Simulation summary

| Crystal | Case | Functional | Remark | Height of the monolayer's topmost atom above that of the uncoated surface, excluding hydrogen atoms [Å] |
|---|---|---|---|---|
| bare (001) surface of the monoclinic polymorph of ZrO2 | ordered monolayer of the sulfonic acid C12H26O3S (R-SO3H → RSO3* + H*, R = dodecyl, H* on a surface anion), surface density 2.48 molecules per nm², 2 in each cell | rev-vdW-DF2 | this kind of calculation missed its lab check; includes a rearrangement of the surface | 9.3 |
| Cu(100) (clean surface) | ordered monolayer of the carboxylic acid C8H8O2 (R-COOH → RCOO* + ½ H2, R = benzyl), surface density 4.51 molecules per nm², 2 in each cell | rev-vdW-DF2 | this kind of calculation missed its lab check | 7.3 |
| bare Au(111) | ordered monolayer of the phosphonic acid C6H7O3P (R-PO(OH)2 → RPO3* + H2, R = phenyl), 3.43 molecules per nm², 1 per cell | rev-vdW-DF2 | this kind of calculation missed its lab check; without the herringbone reconstruction | 7.1 |
| unpassivated (010) face of β-Ga2O3 | ordered monolayer of the carboxylic acid C9H18O2 (R-COOH → RCOO* + H*, R = octyl, H* on a surface anion), surface density 1.46 molecules per nm², 1 in each cell | rev-vdW-DF2 | this kind of calculation missed its lab check | 3.6 |